At the r²SCAN level, Sc$_3$ZrO (#221) (no spin) shows a density ρ of 4.35 g cm⁻³, an atomisation energy per atom of 5.28 eV atom⁻¹ and a Fermi-level density of states of 1.309 per eV per atom.
At the r2SCAN+rVV10 level, InSeS (P21/c) shows a density ρ of 4.84 g cm⁻³, an E$_{compound}$ − E$_{competing}$ phases of 94 meV per atom and an atomisation energy per atom of 3.33 eV atom⁻¹.
According to r²SCAN, ScCoNi2Be2 (Cmmm) has a density ρ of 5.78 g cm⁻³, an atomisation energy per atom of 4.63 eV atom⁻¹ and a Fermi-level density of states of 0.408 per eV per atom.
According to r2SCAN+rVV10, B$_6$P (#166) has a density ρ of 2.62 g cm⁻³, an E$_{compound}$ − E$_{competing}$ phases of -185 meV per atom and an atomisation energy per atom of 6.21 eV atom⁻¹. In the lab, it shows a density of 2.6 g/cm³ (crystal or theoretical maximum density).
At the r²SCAN level, Ta$_2$N$_3$F (#12) shows a density ρ of 8.46 g cm⁻³, an E$_{compound}$ − E$_{competing}$ phases of 26 meV per atom and an atomisation energy per atom of 6.88 eV atom⁻¹.
At the r²SCAN level, Ca$_3$CdZr$_2$Ti$_2$O$_{12}$ (#77) shows a density ρ of 4.85 g cm⁻³ and an atomisation energy per atom of 6.38 eV atom⁻¹.
At the r²SCAN level, D023 ZrAl$_3$ shows a density ρ of 4.15 g cm⁻³, an E$_{compound}$ − E$_{competing}$ phases of -70 meV per atom, an atomisation energy per atom of 4.64 eV atom⁻¹ and a Fermi-level density of states of 0.24 per eV per atom. In experiments on it, the density is 4.1 g/cm³ (tetragonal).
According to r²SCAN, Ti$_2$WCo (#123) has a density ρ of 9.60 g cm⁻³, an E$_{compound}$ − E$_{competing}$ phases of 79 meV per atom, an atomisation energy per atom of 5.67 eV atom⁻¹ and a Fermi-level density of states of 0.67 per eV per atom.
According to r²SCAN, Ta$_4$NiAs (#97) has a density ρ of 14.83 g cm⁻³, an E$_{compound}$ − E$_{competing}$ phases of -65 meV per atom, an atomisation energy per atom of 6.99 eV atom⁻¹ and a Fermi-level density of states of 0.51 per eV per atom.
According to r²SCAN, PbHfO$_4$ (#18) has a density ρ of 9.67 g cm⁻³, an E$_{compound}$ − E$_{competing}$ phases of 32 meV per atom and an atomisation energy per atom of 5.77 eV atom⁻¹.
According to r2SCAN+U, delafossite CuAlO$_2$ (#166) has a density ρ of 5.12 g cm⁻³ and an E$_{compound}$ − E$_{competing}$ phases of -43 meV per atom. In experiments on CuAlO2 (R-3m), the density is 5.104 g/cm³ (rhombohedral, X-ray).
According to r²SCAN, HfTa$_2$ (#139) has a density ρ of 15.37 g cm⁻³, an E$_{compound}$ − E$_{competing}$ phases of 103 meV per atom, an atomisation energy per atom of 7.33 eV atom⁻¹ and a Fermi-level density of states of 1.22 per eV per atom.
At the PBEsol level, YBe$_2$C$_4$ (#63) shows a density ρ of 3.04 g cm⁻³, an E$_{compound}$ − E$_{competing}$ phases of 567 meV per atom and a Fermi-level density of states of 0.30 per eV per atom.
According to r²SCAN, Ta$_5$C$_4$N (#87) has a density ρ of 14.54 g cm⁻³, an E$_{compound}$ − E$_{competing}$ phases of 46 meV per atom, an atomisation energy per atom of 8.28 eV atom⁻¹ and a Fermi-level density of states of 0.31 per eV per atom.
At the r²SCAN level, Hf2Nb4SnC2P3 (P-6m2) shows a density ρ of 8.53 g cm⁻³, an E$_{compound}$ − E$_{competing}$ phases of 15 meV per atom, an atomisation energy per atom of 6.55 eV atom⁻¹ and a Fermi-level density of states of 0.27 per eV per atom.
According to r2SCAN+U, LaCuO$_3$ (#167) has a density ρ of 7.21 g cm⁻³ and an E$_{compound}$ − E$_{competing}$ phases of 14 meV per atom.